DFT results

According to GGA-PBEsol, Pt5PdSi3 (Amm2) (remark: without LO-TO splitting) has a highest Γ-point phonon frequency of 391 1/cm.

According to PET-MAD-S 1.6 (machine-learned potential), rhombohedral Al5N3P2 (R3m, #160) (remark: without LO-TO splitting) has a highest Γ-point phonon frequency of 781 1/cm.